Simulation summary

When ZnGa2GeO6 (R3, No. 146) is calculated with PBEsol, the hole mass (harmonic mean over directions) is 1.982 m_e, the shear modulus (Hill average) is 80.43 GPa, the Young's modulus (Hill average) is 213.4 GPa, the elastic constant C11 is 360.4 GPa and the elastic constant C12 is 174.3 GPa. When C5H5Cl3Ti (P21/m, No. 11) (at p = 0.5 GPa) is calculated with HSE06+D3(BJ) (remark: doubtful), the hole mass (harmonic mean over directions) is 3.667 m_e. When SrHfTeO6 (P312, No. 149) is calculated with mTASK (remark: doubtful), the hole mass (harmonic mean over directions) is 5.437 m_e. When ScPb2TaO6 (I4/m, No. 87) is calculated with r2SCAN, the hole mass (harmonic mean over directions) is 0.753 m_e and the energy relative to the Fm-3m structure is -15.21 meV/atom. We ran r2SCAN on Na5PO4Te (P4/nmm, No. 129) (remark: doubtful) and found that its hole mass (harmonic mean over directions) is 1.683 m_e. When C14H18Br2At2N2 (P-1, No. 2) (at p = 4.5 GPa) is calculated with r2SCAN+rVV10 (remark: doubtful), the hole mass (harmonic mean over directions) is 1.180 m_e. When C18H12F4 (P-1, No. 2) (uniaxial [010] strain of -1%) is calculated with r2SCAN+D3(BJ) (remark: doubtful), the hole mass (harmonic mean over directions) is 0.627 m_e. When TiO2 (Pnma) is calculated with revTPSS, the hole mass (harmonic mean over directions) is 2.981 m_e. As measured, TiO2 (anatase, I41/amd) has a hole mass of 0.8 m_e.